Simulation summary

Within DFT-r2SCAN, tetragonal VCa6S7O in I4mm, No. 107 (remark: doubtful: it includes the strain energy of another functional's geometry) is found to have a mixing energy relative to Ca6VO8 and Ca6VS8 in the Fm-3m structure of 1.320 meV/atom.